DFT (PBE) run on Mg₂Ga₅ [I4/mmm] finished: ρ_calc = 4.86 g/cm^3, energy relative to the most stable decomposition products = -15 meV/atom, E_coh = 2.42 eV per atom, DOS at the Fermi level = 0.27 per eV per atom
r²SCAN+rVV10 run on NaCuBe₂O₄ [C2/m] finished: ρ_calc = 3.52 g/cm^3, energy relative to the most stable decomposition products = 165 meV/atom, E_coh = 4.99 eV per atom
r2SCAN meta-GGA run on CsSnAs [P6₃mc] finished: ρ_calc = 4.99 g/cm^3, energy relative to the most stable decomposition products = 18 meV/atom, E_coh = 2.73 eV per atom
r²SCAN+rVV10 run on sodium hexachlorotantalate [P3̄1c] finished: ρ_calc = 3.39 g/cm^3, energy relative to the most stable decomposition products = 17 meV/atom, E_coh = 3.94 eV per atom
r²SCAN+rVV10 run on Ti₆Ru₅As₆ [Amm2] finished: ρ_calc = 7.95 g/cm^3, energy relative to the most stable decomposition products = 37 meV/atom, E_coh = 5.59 eV per atom, DOS at the Fermi level = 0.64 per eV per atom
r2SCAN meta-GGA run on plumbous iodide [P6₃/mmc] finished: ρ_calc = 5.74 g/cm^3, E_coh = 2.46 eV per atom [measured: PbI2 (P-3m1): density = 6.2 g/cm³ (300 K), cohesive energy = 2.02 eV per atom (heats of formation)]
r²SCAN+rVV10 run on Li₂CrI₄ [C2/m] finished: ρ_calc = 4.61 g/cm^3, energy relative to the most stable decomposition products = 8 meV/atom, E_coh = 2.85 eV per atom
r²SCAN+U+rVV10 run on MgMo₂O₄ [Fd3̄m] finished: ρ_calc = 5.54 g/cm^3, energy relative to the most stable decomposition products = 6 meV/atom
r²SCAN+rVV10 run on TlBaInThTe₅ [Cmc2₁] finished: ρ_calc = 6.63 g/cm^3, energy relative to the most stable decomposition products = 38 meV/atom, E_coh = 4.03 eV per atom
DFT (PBE) run on V₅C₃As₂ [R3̄m] finished: ρ_calc = 6.46 g/cm^3, energy relative to the most stable decomposition products = 34 meV/atom, E_coh = 6.15 eV per atom, DOS at the Fermi level = 0.70 per eV per atom
r²SCAN+rVV10 run on tungsten dioxydifluoride [R3m] finished: ρ_calc = 5.27 g/cm^3, energy relative to the most stable decomposition products = 61 meV/atom, E_coh = 5.75 eV per atom
r2SCAN meta-GGA run on K2TiP2 [Ibam] finished: ρ_calc = 2.13 g/cm^3, energy relative to the most stable decomposition products = -21 meV/atom, E_coh = 3.46 eV per atom
r2SCAN meta-GGA run on nickel(II) chromite [C2/m] finished: ρ_calc = 5.29 g/cm^3, E_coh = 5.33 eV per atom [measured: NiCr2O4 (spinel, Fd-3m): density = 5.27 g/cm³]
r2SCAN meta-GGA run on praseodymium orthoarsenate [I4₁/a] finished: ρ_calc = 5.97 g/cm^3, energy relative to the most stable decomposition products = -226 meV/atom
r²SCAN+rVV10 run on KBe2F5 [I41] finished: ρ_calc = 2.06 g/cm^3, energy relative to the most stable decomposition products = 26 meV/atom, E_coh = 5.07 eV per atom
r²SCAN+U run on NaCuNiF6 [P42/m] finished: ρ_calc = 3.97 g/cm^3
r2SCAN meta-GGA run on HoAuCd [P-62m] finished: ρ_calc = 11.83 g/cm^3, energy relative to the most stable decomposition products = -33 meV/atom, DOS at the Fermi level = 0.57 per eV per atom
r²SCAN+rVV10 run on HfZr₂Te₃S₂ [R3̄m], spin-paired calculation finished: ρ_calc = 6.58 g/cm^3, E_coh = 5.39 eV per atom, DOS at the Fermi level = 0.222 per eV per atom
r2SCAN meta-GGA run on La2MnCrO6 [P-1] finished: ρ_calc = 6.68 g/cm^3, energy relative to the most stable decomposition products = 22 meV/atom, E_coh = 6.24 eV per atom
r²SCAN+rVV10 run on Cs₂ZnOs(CN)₆ [Fm3̄m] finished: ρ_calc = 3.81 g/cm^3, energy relative to the most stable decomposition products = -29 meV/atom, E_coh = 5.69 eV per atom
r2SCAN meta-GGA run on LaTl [Cmcm], spin-paired calculation finished: ρ_calc = 8.56 g/cm^3, E_coh = 3.54 eV per atom, DOS at the Fermi level = 1.022 per eV per atom
r2SCAN meta-GGA run on TlLuO₂ [R3̄m] finished: ρ_calc = 10.59 g/cm^3, energy relative to the most stable decomposition products = 104 meV/atom, E_coh = 5.58 eV per atom
r²SCAN+rVV10 run on KNaV₂N₄ [Pmma] finished: ρ_calc = 3.38 g/cm^3, energy relative to the most stable decomposition products = 33 meV/atom, E_coh = 4.82 eV per atom
r2SCAN meta-GGA run on Li₃Sc₆Ag₅Si₄ [P6̄2m] finished: ρ_calc = 4.85 g/cm^3, energy relative to the most stable decomposition products = 73 meV/atom, E_coh = 3.89 eV per atom, DOS at the Fermi level = 0.50 per eV per atom